Calculated properties

| formula | system | method | remark | result |
|---|---|---|---|---|
| gaseous LaCl | - | ωB97M-V//PBE0-D3(BJ) | spin-contaminated; a ground state's spin is unsure | energy of the triplet relative to the singlet 14.1 kJ/mol |
| gaseous [WEt5]2 | - | ωB97M(2)//PBE0-D3(BJ) | a ground state's spin is unsure | energy of the triplet relative to the singlet 5.3 kJ/mol |
| gaseous Ni(Me-amd)2 | Me-amd: N,N'-dimethylacetamidinato | ωB97M(2)//PBE0-D3(BJ) | - | energy of the triplet relative to the singlet 81.8 kJ/mol |
| gaseous RuOF2 | - | ωB97M-V//PBE0-D3(BJ) | a ground state's spin is unsure | energy of the triplet relative to the singlet 15.3 kJ/mol |
| gaseous Ni(CH2CHCH2)Cl | - | r²SCAN-D4//ωB97X-D3(BJ) | - | singlet–triplet gap (ET − ES) 55.9 kJ/mol |
| gaseous PtO(CH3)2 | - | r²SCAN-D4//ωB97X-D3(BJ) | - | singlet–triplet gap (ET − ES) 12.8 kJ/mol |
| gaseous Pd(C5Me5)2 | - | r²SCAN-D4//PBE0-D3(BJ) | a ground state's spin is unsure | energy of the triplet relative to the singlet 14.0 kJ/mol |
| gaseous Ru(CO)3 | - | PBE0-D3(BJ) | - | energy of the triplet relative to the singlet 32.8 kJ/mol |
| gaseous Rh(C2H4)Cp | - | PW6B95-D3(BJ)//ωB97X-D3(BJ) | - | singlet–triplet gap (ET − ES) 28.3 kJ/mol |
| gaseous PtI4 | - | ωB97M-V//PBE0-D3(BJ) | spin-contaminated; the program warned about an electronic state; a species has a lower, rearranged form | energy of the triplet relative to the singlet 22.1 kJ/mol |
| gaseous Mo(CH2CHCH2)Cp(CO) | - | PW6B95-D3(BJ)//ωB97X-D3(BJ) | - | singlet–triplet gap (ET − ES) 19.9 kJ/mol |
| gaseous Ni(dmap)2 | dmap: 1-dimethylamino-2-propoxo | PBE0-D3(BJ) | a ground state's spin is unsure | energy of the triplet relative to the singlet 7.5 kJ/mol |